rhombohedral Ru₄NbC₃N₂ (R3̄m), constrained to the Ti₄NbC₃N₂ lattice / PBEsol / density of states within about 0.2 eV of the Fermi energy: 0.688 states/eV per atom